tetragonal FeIr₃Ga₂ (P4/mmm) / GGA-PBEsol / total magnetic moment per atom 0.7 Bohr magnetons per atom
orthorhombic ScTi₂NbO₇ (Cmcm), on the lattice of Lu2ScNbO7 / GGA-PBEsol / total magnetic moment per atom 0.2 Bohr magnetons per atom